DFT-PBEsol run on Ag2 Li1 (P-3m1, no. 164) finished: density of electronic states g(E) within roughly 0.2 eV on either side of the Fermi level = 0.288 states/eV per atom, average vF = 10.91 10⁵ m/s
DFT-r2SCAN run on Cu2Sb-type MnAlGe, (100) face, 5.8 Å thick film (remark: doubtful) finished: work function = 4.7 eV
DFT-PBE run on delafossite PdCoO2, (11-20) face, 8.4 Å thick film finished: density of electronic states g(E) within roughly 0.2 eV on either side of the Fermi level = 0.463 states/eV per atom
DFT-PBE run on N1 Y1, (001)-oriented film, about 12 Å thick, with lutetium in place of the outermost yttrium finished: electron affinity = 3.5 eV
PET-OMat-S (machine-learned potential) run on CaZn2P2 (P-3m1), neutral H interstitial, 30-atom cell, from the pure elements finished: formation enthalpy = 1.3 eV
rev-vdW-DF2 run on ordered MoSe1.5Te0.5 (P3m1, no. 156), bismuth-for-selenium substitution (site 3 of 3), 1-in-12 doping, with -1.5% equibiaxial strain parallel to (0001) (remark: doubtful) finished: net spin magnetization integrated over the cell = 0.014 Bohr magnetons, largest single-site spin moment (m_max) = 0.002 Bohr magnetons
PBE0@PBE run on θ-Al2O3 (C2/m), (110) surface, 5.7 Å film finished: electron affinity = 2.5 eV [experiment: Al2O3 (phase not stated): electron affinity 1.92 eV]
DFT-PBE run on NaTl-type LiCd (Fd-3m), Hg substituting for Cd, 6.25% Hg finished: density of electronic states g(E) within roughly 0.4 eV on either side of the Fermi level = 0.334 states/eV per atom
DFT-r2SCAN run on HfZrSi2 (P21/m) (remark: doubtful: it includes the strain energy of another functional's geometry) finished: E_form = -0.9 eV/atom
DFT-PBEsol run on Al2 In1 O6 Sc1 (R3, no. 146), germanium-for-aluminum substitution (site 1 of 2), sublattice concentration 1/8 (remark: doubtful) finished: net spin magnetization integrated over the cell = 0.297 Bohr magnetons, largest single-site spin moment (m_max) = 0.026 Bohr magnetons
PBE+D3 run on Mg2 S3 Zn1 (P-3m1, no. 164), (11-20) face, 5.4 Å thick film finished: IP = 4.6 eV
PET-OMat-S+D3(BJ) (machine-learned potential) run on Al1 Ga1 Hf1 Mo1 O8 (Cm, no. 8) (remark: doubtful: the cell and its end members may not have kept one structure) finished: mixing enthalpy with respect to Cm Ga2HfMoO8 and Cm Al2HfMoO8 = 3.370 meV/atom